Simulation summary

crystal	space group	theory	result
orthorhombic Ca2SiSe4	Pnma, orthorhombic	r²SCAN, harmonic	frequency of the lowest-lying optic mode at the Brillouin-zone centre (r²SCAN, imaginary taken as negative) 32 cm-1; highest Γ-point phonon frequency without LO-TO splitting (r2SCAN) 442 cm-1; lowest cell-doubling phonon frequency (r2SCAN, negative if imaginary) 22 cm-1; largest imaginary phonon frequency (r2SCAN, given as negative, 0 if none) 0 cm-1; highest r2SCAN phonon frequency 459 cm-1; r²SCAN mean phonon frequency 177 cm-1
tetragonal CuCd2InS4	I-42m, tetragonal	r²SCAN+rVV10	computed energy band gap 0.61 eV
orthorhombic Sr3Al2N4	Pnna, orthorhombic	r2SCAN	cell volume per atom 15.7 A^3/atom
orthorhombic Sm2AlS	Cmcm, orthorhombic	r2SCAN	cell volume per atom 24.6 A^3/atom
orthorhombic Gd3FeO6	Cmc21, orthorhombic	r²SCAN, for one domain at 0 K	magnitude of the longitudinal piezoelectric coefficient d_33 along c 1.3 pC/N
Mn4Al11	P-1	r2SCAN	mass density 4.02 g/cm^3; energy relative to the most stable decomposition products 9 meV per atom; cohesive energy 3.72 eV per atom; N(E_F) 0.30 per eV per atom
rhombohedral Na4Cu3FeO8	R-3m, rhombohedral	r²SCANh	max. atomic moment 4.01 Bohr magnetons; μ_0M_s 0.00 T; energy gain of the FM state over the most stable alternative spin configuration -1 meV per magnetic atom
cubic Pt6AuSb	Fm-3m, cubic	rev-vdW-DF2	magnetic moment 0.00 μ_B/atom